crystal	symmetry	functional	result
HfV3O8	Pca21, No. 29	r2SCAN+U	rigidity modulus 90 GPa; Young's modulus E 236 GPa
Zr4Nb4C3N5	P4mm, No. 99	DFT-r2SCAN	magnetic moment 0.0 μB per atom
BeIn2Te4 (103) surface	I-4, No. 82	DFT-r2SCAN	surface energy per unit area 0.4 J m-2
ordered Sn0.5Ge0.5 (110) surface	F-43m, No. 216	DFT-r2SCAN	surface energy per unit area 0.8 J m-2
Hf4Be2GeSiTe2	Pmm2, No. 25	r2SCAN+rVV10	ΔHf -0.7 eV per atom
SbAs3O6	P21, No. 4	DFT-r2SCAN	bulk modulus B0 15 GPa
KTiO(NO3)3	P21, No. 4	r2SCAN+rVV10	volume 14 Å^3/atom
VO(PO4)	P4/n, No. 85	r2SCAN+rVV10	κL along a at 300 K (BTE, r2SCAN) 13.38 W/m-K; phonon thermal conductivity along b at 300 K from r²SCAN Boltzmann transport calculations 13.38 W/m-K; lattice thermal conductivity κL in the c direction at 300 K from the phonon BTE with the r2SCAN functional 3.86 W/m-K; cutoff MFP giving half of the total lattice thermal conductivity at 300 K by the BTE with the r2SCAN meta-GGA 38.8 nm; mean κ_lat at 300 K with no phonon–isotope scattering (r2SCAN phonon BTE) 10.22 W/m-K; Γ_4ph/Γ_total of heat-carrying phonons at 300 K (r2SCAN, BTE) 8.3 %